DFT results

Q: What does r2SCAN+U give for Mn2CrNpO8 [Cmm2]?
A: The CBM effective mass is 24.00 m_0.

Q: What does r²SCAN give for monoclinic BiKP4O12 [P2_1/c, monoclinic]?
A: The CBM effective mass is 2.90 m_0.

Q: What does r2SCAN+rVV10 give for Cs2Ag2UTe4 [C2/m]?
A: The CBM effective mass is 3.10 m_0.

Task: estimate the r2SCAN+rVV10 result for cubic BaFr6Cl8 [Fm-3m, cubic].
Answer: CBM effective mass 0.42 m_0

Task: estimate the r2SCAN+rVV10 result for monoclinic Hf3Sr2S8 [C2/m, monoclinic].
Answer: CBM effective mass 0.80 m_0

Task: estimate the r2SCAN+rVV10 result for Na4ZnAs2 [R-3m].
Answer: CBM effective mass 0.20 m_0

Task: estimate the r2SCAN+rVV10 result for Y(NH3)5(BH4)3 [P63].
Answer: CBM effective mass 6.70 m_0

Task: estimate the r²SCAN result for KOH·H2O [P21/c].
Answer: CBM effective mass 0.49 m_0